{"compound": "Au3Zn7", "space_group": "C2/m, #12", "method": "r²SCAN", "calculated band gap with spin-orbit coupling [eV]": 0.00}
{"compound": "CuAgGa2Po2Se2", "space_group": "C2, #5", "method": "r²SCAN+rVV10", "calculated band gap with spin-orbit coupling [eV]": 0.00}